First-principles data

MoN2Zn in P63/mmc, #194; mTASK; electron effective mass m* 0.51 mₑ
AlO2PS2 in P1, #1; r²SCAN; electron effective mass m* 0.86 mₑ
BeSeTeZn in Cc, #9; LDA; electron effective mass m* 0.37 mₑ
CsLuO2 in P63/mmc; r2SCAN+D3(BJ)-ATM; electron effective mass m* 0.45 mₑ
BaZnPH in P3m1; HSE06; electron effective mass m* 0.23 mₑ
Ag2GeHgSe3Te in Cm, #8; HSE12; electron effective mass m* 0.09 mₑ
As4CdMg4Zn in Cm, #8; r²SCAN; electron effective mass m* 0.26 mₑ
Cl2I4Rb2Sn in C2/m, #12; HSE06; electron effective mass m* 0.47 mₑ